{"compound": "CoNiCu₉Al", "space_group": "P3m1, #156", "method": "DFT-r2SCAN", "calculated band gap Eg [eV]": 0.00}